Calculated properties

Crystal  Symmetry  System  Functional  Remark  Result
monoclinic hafnium dioxide  P2_1/c  substitutional Mo on the Hf site (MoHf), net spin moment: 0 μB for charge +2, 1 μB for charge +1  r²SCAN  such barriers missed their lab check, and real ones can be far lower  activation barrier for capture of an electron at charge +2, Marcus model 1.62 eV
amorphous Ga-Zn oxide (Ga:Zn = 1:2)  -  Zn atom (neighbours O at 1.93, 2.00 and 2.01 Å; H at 1.65 Å; nearest metal Zn at 2.66 Å; 1.65 Å from the defect) at an O vacancy holding one H (charge -1; as H on metal; the missing O was bonded to 2 Ga and 1 Zn; nearest metals Ga at 1.6 Å, Ga at 1.7 Å, Zn at 2.1 Å, Zn at 2.6 Å and Zn at 3.5 Å)  r²SCAN  not checked against measurements; a learned potential made the glass; metals trap two of the electrons, and in HSE06 such forms are almost never as stable as charge +1; without the cell's charged background, about 0.2 eV higher per unit of positive charge; with the core hole its sign may differ  initial-state Zn 1s core-level shift (CLS) from the mean Zn binding energy in the defect-free film 0.11 eV; initial-state contribution to the Zn 1s binding energy shift, referenced to the same atom with no defect present 0.06 eV
amorphous Ga-Zn oxide (Ga:Zn = 2:1)  -  O atom (bonded to 1 Ga and 2 Zn; 2.70 Å from the defect) at interstitial H (charge -1; as H on metal; nearest metals Zn at 1.6 Å, Zn at 1.7 Å, Zn at 2.4 Å, Zn at 2.8 Å and Ga at 3.5 Å)  r²SCAN  not checked against measurements; a learned potential made the glass; usually not the lowest form at this charge; includes a lasting rearrangement of the glass; without the cell's charged background, about 0.2 eV higher per unit of positive charge; with the core hole its sign may differ  initial-state O 1s core-level shift (CLS) from the mean O binding energy in the defect-free film -0.44 eV; initial-state contribution to the O 1s binding energy shift, referenced to the same atom with no defect present -0.01 eV
surface-fluorinated monoclinic ZrO2(-111) (F coverage: 18.0 atoms/nm²)  -  reaction Zr(C2H5)4* → Zr vacancy + Zr(C2H5)4(g) at a top Zr atom (originally bonded to already come out onto the surface, 6.4 Å from its site, and has 6 F), reconstructed surface, 1.33 nm² cell  r2SCAN+rVV10  not checked against measurements; includes a rearrangement of the surface; the surface has many rebuilt forms, and lower ones may exist; the surface is metastable, as it has a lower form  energy cost of releasing the etch product from the surface into the gas phase 2.02 eV
gas-phase reaction Si(NMe2)3(OtBu) → Si(NMe2)3 + OtBu  -  -  a collision-limit estimate on r2SCAN-D4//PBE0-D3(BJ)  not checked against measurements  log10 k∞ (s⁻¹), upper bound, 200 °C -30.8; log10 k∞ (s⁻¹), upper bound, 300 °C -21.7; log10 k∞ (s⁻¹), upper bound, 400 °C -15.4
cleavage of the PO(OH)2–OH bond in gas-phase H3PO4  -  parent molecule: phosphoric acid  r2SCAN-D4//ωB97X-D3(BJ)  not checked against measurements  bond cleavage energy at 0 K 4.88 eV
bare Ru(0001) surface  -  band of the umbrella of CH3 bonded to O (one mode per cell) at the reacting site before the step OMe* + H* → MeOH (earlier: MeOH dissociates at a bond to H), supercell cross-section 1.0 nm²  GGA-PBEsol  not checked against measurements  surface-normal component of the infrared intensity per cell 2.0 km/mol
the reaction Rh(acac)(CO)2* → Rh(CH3C(O)CHC(CH2)O)(CO)2* + H* on Rh(111)  -  acac: acetylacetonate  RPBE//rev-vdW-DF2  this method puts whole depositions too far uphill  ΔE of reaction with adsorbates at infinite separation -0.31 eV
180° DW on (010) in o-ZrO2 (Pca21)  -  wall preserving the tetragonal pattern and polar-layer alignment, Δa/a = 0% and Δb/b = +3% at right angles to the polar axis  HSE06 on r2SCAN+rVV10 geometries  not checked against measurements  domain-wall energy 240.4 mJ/m²; barrier for the whole wall to move one step, with oxygen staying in its cation tetrahedron 5.2 mJ/m²
Σ83 (735)[11-2] symmetric tilt grain boundary in rock-salt HfN  -  -  RPBE  not checked against measurements  work of separation 2.43 J m⁻²
Si2N2O  Cmc21  In migration by the interstitial mechanism, path: the lowest for long-range travel along one line, charge +1  r²SCAN  not checked against measurements  E_mig 0.82 eV; activation volume for migration (positive when the barrier increases with pressure) 2.2 Å³; rate of change of the diffusion barrier with equibiaxial tensile strain in the (001) plane -52 meV/%; strain derivative of the migration barrier for uniaxial stress along [100] (tensile strain positive) 11 meV/%
SiOₓ glass (x = 1.75, simulated as Si40O70)  -  reaction Si-O + H2O → Si-OH + H-O of one molecule with one Si-O bond, unreacted molecule beside one Si–O bond (1.63 Å, chosen for a low saddle-point energy), Si under attack 4-fold coordinated by O, leaving O 2-fold by Si at 137° to the bond  r2SCAN+rVV10  the glass is a bond-switching model  interatomic distance from the attacked Si center to the leaving-group O 1.63 Å; distance from the molecule-derived O to the attacked Si site 5.46 Å; O–H distance (O from the molecule, H the transferred atom) 0.97 Å; distance between the leaving O and the transferred H 4.45 Å
La,Gd-codoped t-Hf0.5Zr0.5O2 (P42/nmc) with 3.12% La and 3.12% Gd on the cation sublattice and 1.56% of O sites vacant for charge compensation  -  fully relaxed, single Hf15Zr15LaGdO63 SQS  HSE  not checked against measurements; the tetragonal cell is distorted, and is tetragonal only on average; 4f levels left out  calculated band gap Eg (counting any defect levels) 5.66 eV
bare Cu(111) surface  -  dichlorobis(cyclopentadienyl)hafnium adsorbed on a full inhibitor layer of aniline (bound by aniline → C6H6N* + ½ H2; 5.4 per nm²), less one molecule per cell,, simulation cell cross-section 1.48 nm²  transition-state theory on rev-vdW-DF2//r2SCAN+rVV10  not checked against measurements; with estimated vibrations  activation energy of non-dissociative desorption at 250 °C (Arrhenius) 0.48 eV; log10 of the molecular desorption rate constant in s⁻¹ at 150 °C 11.9; log10 of the molecular desorption rate constant in s⁻¹ at 250 °C 13.0
antipolar Pbca phase of ZrO2 with Sr substituted on 3.12% of the cation sites and 1.56% of the O sites vacant for charge compensation  -  on a (111) polar-phase template at -1% epitaxial strain, in its own energetically favored orientation, one Zr31SrO63 quasirandom configuration  r2SCAN+rVV10  -  V per cation 33.67 Å³; average in-plane normal stress, (σ1 + σ2)/2, tension positive -2.6 GPa
silicon  -  substitutional Cr (CrSi), charge 0, spin 1, about Td symmetry, nucleus: Si with 4 Si at 2.35 to 2.36 Å, 3.87 Å from the atom with the most spin, mean of 12 alike  r2SCAN on HSE06 geometries  may be spin-contaminated  net spin within the atom's Voronoi cell -0.005 electrons